Calculated properties

When the Ti–Y complex (Ti_{Hf}–Y_{Hf}) in HfO2 (Pca2_1) (charge 0, spin 1/2, about C1 symmetry, nucleus: O with 3 Hf at 2.05 to 2.15 Å, 2.71 Å from the atom with the most spin) is calculated with r²SCAN on HSE06 geometries (remark: a lower, rearranged state exists; the electron may be partly the host's own; in a test radical the isotropic part was over 25% off the all-electron value), the a_iso(¹⁷O) is -8.22 MHz and the anisotropic ¹⁷O hyperfine coupling constant b (A∥ = a + 2b) is -7.95 MHz.
We ran HSE06 on Tc on Zn's site in B4 ZnO (charge +3, spin 1, about C3v symmetry, nucleus: O with 1 Tc at 1.83 Å and 3 Zn at 2.13 to 2.24 Å, 1.83 Å from the atom with the most spin, mean of 3 alike) and found that its a_iso(¹⁷O) is -3.03 MHz, its anisotropic ¹⁷O hyperfine coupling constant b (A∥ = a + 2b) is -8.83 MHz, its CQ(¹⁷O) is 4.11 MHz, its η_EFG is 0.78, its N↑ − N↓ in the atom's Voronoi cell is 0.084 electrons and its PAW-sphere s spin population of the atom is 0.001 electrons.